{"formula": "(NH2S2Cl)2(S2Cl2)(Cl2)2", "sg": "C2", "xc": "r²SCAN+D4", "formation energy with respect to competing phases [meV/atom]": 194}
{"formula": "triclinic Na2Fe2MoO5", "sg": "P-1, No. 2", "xc": "r²SCAN+U", "volume [Å3/atom]": 11}
{"formula": "orthorhombic ZrFe2Co4P4", "sg": "Amm2, No. 38", "xc": "r2SCAN meta-GGA", "E_f [eV/atom]": -0.6}
{"formula": "AgRuF7", "sg": "C2", "xc": "r2SCAN meta-GGA", "computed E_gap [eV]": 1.2}
{"formula": "LaNiGa2", "sg": "Cmmm", "xc": "r2SCAN meta-GGA", "G [GPa]": 49, "Young's modulus [GPa]": 124}
{"formula": "elpasolite Cs2NaScF6", "sg": "Fm-3m, No. 225", "xc": "r2SCAN meta-GGA", "bulk modulus B [GPa]": 41}
{"formula": "ThCr2Si2-type LaCo2P2", "sg": "I4/mmm, No. 139", "xc": "r2SCAN meta-GGA", "theoretical density [g/cm^3]": 6.64, "cohesive energy [eV/atom]": 5.04, "total density of states (TDOS) at EF [per eV per atom]": 0.485}
{"formula": "monoclinic LiFe6PdN2", "sg": "Cm, No. 8", "xc": "r2SCAN meta-GGA", "volume [Å3/atom]": 11}